Formula, Symmetry, Functional, Remark, Relative energy vs. C2221 ordering [meV atom⁻¹]
Ga2AlN3, F222, PBEsol+D3(BJ), doubtful: it includes the strain energy of another functional's geometry, 2.873